Simulation summary

Calculations on a Si dangling bond (backed by two O and one Si) with Sb in place of the Si near the interface of SiO2 on Si(001) (model 2) (0.9 Å into the amorphous SiO2 from interface 1) with HISS (remark: one site in one model; the defect moves or rebonds away from this site; not checked against measurements) yield a passivation reaction energy (negative if exothermic) exchanging atoms with rhombohedral Sb and Si (Fermi level at mid-gap of Si) of 2.41 eV.